First-principles data

1. cubic FeCo(110) on a tetragonal ZrAl₃(101) substrate: r²SCAN+rVV10 W_sep 3.44 J/m², shortest interatomic distance across the interface 2.32 Å, contact potential difference 0.25 eV
2. orthorhombic Cu₃Al(100) on a trigonal MgBe₂N₂(0001) substrate: r²SCAN+rVV10 (remark: this method failed a lab check: work of separation) W_sep 0.75 J/m²
3. amorphous Lu₂O₃/InSb stack: dielectric-dependent PBE0 (remark: a learned potential made the glass; this method failed its lab check) computed E_g,ins 5.494 eV
4. Im-3m Ra(111) on R-3m Sb2Te2Se(0001): r²SCAN+rVV10 (remark: this method failed a lab check: work of separation) W_sep 0.80 J/m²